First-principles data

compound & space group & system & functional & remark & result \\
\hline
stepped Rh(211) with one Rh atom at a depth of 2.2 Å replaced by Nb & - & - & BEEF-vdW on rescaled rev-vdW-DF2 geometries & the same calculation in rev-vdW-DF2 missed its lab check on pure metals & ΔE$_{sub}$ (Nb from Nb(s), Rh to Rh(s)) -2.11 eV; energy change on moving the impurity to this site from an equivalent site 4.5 Å below the surface -0.44 eV \\
amorphous In-Ga-Zn oxide (In:Ga:Zn = 2:3:1) & - & O atom (bonded to 1 In and 2 Ga; 2.78 Å from the defect) at an O vacancy (charge 0; the missing O was bonded to 1 In, 2 Ga and 1 Zn; nearest metals In at 1.6 Å, Ga at 1.7 Å, Ga at 2.3 Å, Zn at 2.8 Å and Ga at 3.4 Å) & LAK on r2SCAN geometries & such values missed their lab check; a learned potential made the glass & C_Q (e²qQ/h) of ¹⁷O 3.45 MHz \\
bare monoclinic HfO2(001) & - & surface Hf atom (bonded to 6 O; 0.9 Å below the adsorbate-free surface's top heavy atom) beside reacted SiMe3(NHSiMe3) (split into C3H10NSi (on Hf) and C3H9Si (on O)), coverage 0.95 per nm² & PBEsol ΔSCF on r2SCAN+rVV10 geometries & its lab check passed, but had no case like this; the surface is metastable, as it has a lower form; its calibration, in a metal, may not carry over; other products may be lower; less sure for a transition metal in a compound & Hf 4f7/2 BE (vs. E$_{vac}$ of the adsorbate-free surface, one-point calibration to experiment) 21.62 eV \\
gas-phase dissociative electron attachment e⁻ + TeCl(OtBu) → TeCl⁻ + OtBu & - & - & PBE0-D3(BJ)//ωB97X-D3(BJ) & not checked against measurements & thermodynamic threshold (T = 0 K) -0.05 eV \\
Mo atom inserted into amorphous MgAl$_{2}$O$_{4}$ & - & q = +3, E$_{F}$ = E$_{g}$/2 above the VBM, average of the lowest-energy sites of all cells & r2SCAN+rVV10 on r2SCAN geometries & not checked against measurements; a learned potential made the glass & solution energy referenced to bulk Mo 2.83 eV; solution energy with a gas-phase Mo atom as reference -3.15 eV \\
dicobalt hexacarbonyl tert-butylacetylene adsorbed on amorphous Al2O3 with 7.2 F per nm² & - & molecular adsorption, coverage 0.45 nm⁻² & HSE06-D3//r2SCAN+rVV10 & not checked against measurements; one small patch, and a learned potential made the glass; the surface is metastable, as it has a lower form & adsorption energy, negative when adsorption is favourable -1.30 eV \\
3C-silicon carbide & - & carbon–carbon defect pair (C$_{Si}$–C$_{Si}$), 3C polytype, charge +1, Cs symmetry, atom: the defect's C with the shorter distance to its nearest C, with 3 C as neighbours & r2SCAN meta-GGA & - & largest principal self-force constant with all other atoms frozen 29.9 eV/Å²; self-force constant along the middle principal axis with the rest of the lattice frozen 29.2 eV/Å²; lowest eigenvalue of the single-atom Hessian (all other atoms frozen) 15.4 eV/Å² \\
hexagonal niobium disilicide & P6$_{2}$22, #180 & Ni solute, rich limits from the elemental reference phases or the onset of spontaneous vacancy formation, neglecting secondary compound phases & optB86b-vdW on r2SCAN geometries & the same calculation in r2SCAN missed its lab check & Q (V_Si mechanism, equilibrium, Nb-rich, from the most stable site) 2.42 eV; Si-rich equilibrium activation enthalpy of diffusion via V_Si, with its most stable site as the zero of energy 3.37 eV \\